DFT results

Ag2Zn2F7 (space group Fd-3m, cubic); DFT (r2SCAN); total magnetic moment per atom: 0.09 μB/atom
CuNi2O4 (space group Fd-3m, cubic); DFT (r2SCAN); total magnetic moment per atom: 0.14 μB/atom